Calculated properties

[HSE12] BPH5Br (Cmc21): strong optical absorption onset E_onset at 10 μm⁻¹ = 6.809 eV, reflectance R at λ = 589 nm = 6.801 %, RI at 589 nm = 1.706, imaginary part of the refractive index at 589 nm = 0.000, RI at 193 nm = 2.133, imaginary part of the refractive index at 193 nm = 0.002
[r2SCAN+D3(BJ)] 4H-SnS2 (P63mc), -1% uniaxial strain along [11-20]: strong optical absorption onset E_onset at 10 μm⁻¹ = 2.814 eV, reflectance R at λ = 589 nm = 25.37 %, RI at 589 nm = 3.029, imaginary part of the refractive index at 589 nm = 0.023, RI at 193 nm = 2.521, imaginary part of the refractive index at 193 nm = 2.396; vs lab value: unstrained SnS2 (P-3m1): refractive index = 2.85 (in the basal plane)
[HSE06] Fr₂NaLiSe₂ (P4̄m2), -1.5% uniaxial strain parallel to [100]: strong optical absorption onset E_onset at 10 μm⁻¹ = 3.911 eV, reflectance R at λ = 589 nm = 13.14 %, RI at 589 nm = 2.137, imaginary part of the refractive index at 589 nm = 0.000, RI at 193 nm = 1.710, imaginary part of the refractive index at 193 nm = 1.489
[PBEsol+D3(BJ)] Be₂Si₂PAs₃ (C2): strong optical absorption onset E_onset at 10 μm⁻¹ = 2.714 eV, reflectance R at λ = 589 nm = 35.24 %, RI at 589 nm = 3.921, imaginary part of the refractive index at 589 nm = 0.046, RI at 193 nm = 1.412, imaginary part of the refractive index at 193 nm = 2.839
[r2SCAN] Rb₂Al₂As₂O (C2/m): strong optical absorption onset E_onset at 10 μm⁻¹ = 3.240 eV, reflectance R at λ = 589 nm = 20.04 %, RI at 589 nm = 2.621, imaginary part of the refractive index at 589 nm = 0.000, RI at 193 nm = 1.898, imaginary part of the refractive index at 193 nm = 1.736
[GW (G0W0@r2SCAN)] Sr3Ga3Si2SbO14 (P321): strong optical absorption onset E_onset at 10 μm⁻¹ = 6.918 eV, reflectance R at λ = 589 nm = 6.484 %, RI at 589 nm = 1.683, imaginary part of the refractive index at 589 nm = 0.000, RI at 193 nm = 1.958, imaginary part of the refractive index at 193 nm = 0.025
[TASK] Al₂SeSCl₂ (Pm), +2.4% uniaxial strain parallel to [010]: strong optical absorption onset E_onset at 10 μm⁻¹ = 6.144 eV, reflectance R at λ = 589 nm = 8.841 %, RI at 589 nm = 1.846, imaginary part of the refractive index at 589 nm = 0.000, RI at 193 nm = 2.548, imaginary part of the refractive index at 193 nm = 0.213
[r2SCAN] Nb₂Os₃Sn₂ (R3m), -1% uniaxial strain parallel to [0001]: strong optical absorption onset E_onset at 10 μm⁻¹ = 1.407 eV, reflectance R at λ = 589 nm = 55.38 %, RI at 589 nm = 5.804, imaginary part of the refractive index at 589 nm = 2.394, RI at 193 nm = 1.536, imaginary part of the refractive index at 193 nm = 2.550